Computed values

Crystal  Space group  Case  Functional  Remark  Result
amorphous phase of In-Ga-Zn-O with 2:1:1 cation stoichiometry  -  In atom (bonded to 6 O at 2.10 to 2.48 Å), defect-free, quenched sample 8  HSE06 on r2SCAN geometries  such values missed their lab check, which had only other elements; a learned potential made the glass  QCC C_Q for In-115 114 MHz
hydroxylated m-HfO₂(001) with 7.6 bridging OH per nm²  -  reaction O-H* + TiCl4 → O-TiCl3* + HCl (first ligand exchange), 1.06 nm² cell  transition-state theory on HSE06-D3(BJ)//r2SCAN+rVV10  r2SCAN+rVV10 missed its lab check on barriers; a lower path may exist  log10 of the rate constant (s⁻¹) for reaction from the adsorbed state at 100 °C -7.8; log10 of the rate constant (s⁻¹) for reaction from the adsorbed state at 200 °C -3.3; log10 of the rate constant (s⁻¹) for reaction from the adsorbed state at 300 °C -0.4; log10 of the rate constant (s⁻¹) for reaction from the adsorbed state at 400 °C 1.6
amorphous Ga-Zn oxide (Ga:Zn = 5:1)  -  O atom (bonded to 3 Ga; 3.71 Å from the defect) at interstitial H (charge +1; as a hydroxyl; nearest metals Ga at 2.3 Å, Ga at 2.4 Å, Ga at 2.6 Å, Zn at 2.6 Å and Ga at 3.1 Å)  LAK on r2SCAN geometries  such values missed their lab check; a learned potential made the glass  ¹⁷O quadrupolar coupling constant C_Q 4.99 MHz
*PF₃ → *PF₂ + *F on the Co/Si-terminated CoSi₂(110) facet  -  -  rev-vdW-DF2  -  d_TS(P-F), breaking bond 2.02 angstrom; ν‡ (magnitude of the imaginary frequency, fixed slab) 206 1/cm; net Bader charge of the adsorbate at the transition state -0.49 e; ZPE correction to E_a,fwd -0.04 eV
isolated Re atom on F–Si(111) with one F bonded to every outermost Si atom  -  -  rev-vdW-DF2  the same calculation in r2SCAN+rVV10 missed its lab check on barriers; the adatom is metastable, as it's lower once it enters or rearranges the surface; it may sink or react before it hops; an idealized termination  lowest hopping diffusion barrier 2.100 eV
a single V adatom on bare β-Mo2N(001)  -  -  r2SCAN+rVV10  this method missed its lab check on barriers; the slab's magnetism may be an artefact  lowest hopping diffusion barrier 0.502 eV
reaction of TaBr₅ with Si₂Cl₆ to form Ta(SiCl₃)Br₄ and SiBrCl₃ in the gas phase  -  -  ωB97M-V//ωB97X-D3(BJ)  not checked against measurements  activation enthalpy at 298 K relative to the separated reactants on the singlet surface 173.4 kJ/mol
ZnSe  F-43m  Na on Zn's site at the perfect screw dislocation, Burgers vector 1/2⟨110⟩, line along ⟨110⟩, lowest core structure found, one defect per 16.0 Å of line  r²SCAN  this method missed its lab check in Si; the core shifts or is rebuilt, so it depends on the defects' spacing  binding energy to the dislocation (positive = attractive) at a Fermi level 0.12 eV above the VBM 1.35 eV; binding energy to the dislocation (positive = attractive) at a Fermi level 1.77 eV above the VBM 0.90 eV
the aqueous reaction HOCl + SiH(GeH3)3 → HCl + Si(OH)(GeH3)3  -  undissociated molecules at 1 mol/L in pure water, no explicit solvent  LC-ωPBE-D3(BJ)/SMD//B3LYP-D4  checked against only a few measurements  G(products) − G(reactants) at 25 °C -316.2 kJ/mol
CH₃O adsorbate on Ir(111) precovered with ethylcyclopentadienyl at an areal density of 1.9 nm⁻²  -  1.61 nm² cell  optB88-vdW//rev-vdW-DF2  the same calculation in rev-vdW-DF2 missed its lab check on clean surfaces; the clean surface's cell may differ in width  weakening of adsorption relative to the clean surface (positive if weaker) -0.05 eV
P interstitial in a-NbN  -  relaxed from the largest voids, mean over sites  RPBE on r2SCAN geometries  the same calculation in r2SCAN missed its lab check; a learned potential made the glass; the glass settled further at some sites; single hops understate the barrier to diffusion  lowest single-hop migration barrier 1.19 eV; insertion energy at the transition state of the easiest hop, with respect to bulk P 2.07 eV
amorphous phase of In-Ga-Zn-O with 5:1:6 cation stoichiometry  -  O atom (bonded to 3 In and 1 Zn; 2.59 Å from the defect) at an O vacancy with one H 2.0 Å away (charge -1; as H on metal; the missing O was bonded to 1 In, 1 Ga and 1 Zn; the metals nearest to the vacant site are Zn at 1.6 Å, Ga at 1.7 Å, In at 2.3 Å, Zn at 3.4 Å and In at 3.4 Å)  HSE06 on r2SCAN geometries  such values missed their lab check; a learned potential made the glass; it may ionize in a larger cell; metals trap two of the electrons, and in HSE06 such forms are almost never as stable as charge +1  ¹⁷O quadrupolar coupling constant C_Q -3.37 MHz